Computed values

Compound; Space group; System; Method; Remark; κ_L along b at 300 K (BTE, HSE06, one element's mass modified) [W/m-K]; κ_lat,c (300 K, BTE, HSE06, mass substitution on one element) [W/m-K]; Mean LTC at 300 K and 20 nm grain size from BTE calculations with the HSE06 hybrid functional after changing one element's atomic mass [W/m-K]
MgNiO2; P4/mmm; temperature: 300, grain: 20, mass of: Mg, mass: 58.7; Boltzmann equation in the hybrid HSE06, with Mg's mass set to 58.7; without scattering by spins; 37.60; 33.45; 8.50